Calculations on LiNb(AsO4)2 in C2/m with r²SCAN+rVV10 yield a bulk modulus of 41 GPa. Calculations on KLaTi2S6 in C2/m with r²SCAN yield a G of 14 GPa and a Young's modulus (Y) of 35 GPa.